SnSi2O6 in No. 5 by DFT (LDA) => density 3.724 g/cm3, nearest-neighbor distance averaged over all atoms 1.654 Å, lattice parameter a 9.032 Å, unit cell dimension b 4.767 Å, lattice constant c 5.611 Å, β (conventional cell) 90.60 deg
AgGaO2(1 1 0) surface in No. 122, 3.6 Å thick film by DFT-PBEsol => electron affinity (EA) 4.50 eV
Ga3Te2S in No. 12 by PBE+D3(BJ) => V/N 27.5 Å³ per atom
Au3CuSn4 in No. 10 by DFT-PBEsol => bulk modulus B0 90 GPa
TaAsP(1 0 0) surface in No. 12, 12.1 Å thick film by DFT-r2SCAN => workfunction 4.76 eV
FeCoNi2(1 1 0) surface in No. 47, 6.0 Å thick film by DFT-PBEsol => density of states within about 0.2 eV of the Fermi energy 0.931 states/eV per atom, spin polarisation of the electronic states near the Fermi level -69.36 %, maximum local spin moment 2.805 μ_B
Ag9In2Sn in P2/m by DFT-PBEsol => lattice parameter a 5.858 Å, unit cell dimension b 4.172 Å, lattice constant c 9.250 Å
WN(10-10) surface in No. 186, 5.0 Å thick film by PW91 (remark: doubtful: it includes the strain energy of another functional's geometry) => surface formation energy 0.92 J m⁻²